DFT results

r²SCAN+rVV10 gives Rb2BiSbTe4 (space group R-3m) a density ρ of 5.59 g cm⁻³, an energy above the convex hull of competing phases of 1 meV atom⁻¹ and a cohesive energy of 2.79 eV per atom. DFT (r2SCAN) predicts that ZrBeSb (space group P63/mmc) has a density ρ of 6.84 g cm⁻³, an energy above the convex hull of competing phases of 367 meV atom⁻¹, a cohesive energy of 4.22 eV per atom and an electronic DOS g(E_F) of 0.49 per eV per atom. DFT (r2SCAN) gives A15 Nb3In a density ρ of 8.75 g cm⁻³, a cohesive energy of 5.48 eV per atom and an electronic DOS g(E_F) of 1.616 per eV per atom. DFT (r2SCAN) predicts that SrAu4In2 (space group I4/mmm) has a density ρ of 12.19 g cm⁻³, an energy above the convex hull of competing phases of 29 meV atom⁻¹, a cohesive energy of 3.39 eV per atom and an electronic DOS g(E_F) of 0.29 per eV per atom. r²SCAN+rVV10 gives GaOCl (space group Pca2_1) a density ρ of 3.44 g cm⁻³, an energy above the convex hull of competing phases of 2 meV atom⁻¹ and a cohesive energy of 4.20 eV per atom. DFT (r2SCAN) predicts that Li2PtSi (space group F-43m) has a density ρ of 7.78 g cm⁻³, a cohesive energy of 4.08 eV per atom and an electronic DOS g(E_F) of 0.32 per eV per atom. DFT (PBEsol) gives CsRbSe (space group P4/nmm) a density ρ of 4.02 g cm⁻³. DFT (r2SCAN) gives Ho2BeO3(CO3) (space group R32) a density ρ of 6.10 g cm⁻³ and an energy above the convex hull of competing phases of 84 meV atom⁻¹.